Simulation summary

Calculations on HfTi₃Si₄ (hafnium titanium silicide) (space group Pmmm) with DFT (PBEsol) yield a volume per atom of 15 A^3/atom.

Calculations on BeZnS₂ (beryllium zinc sulfide) (space group R3m) with DFT (PBE) yield a calculated energy band gap of 2.8 eV.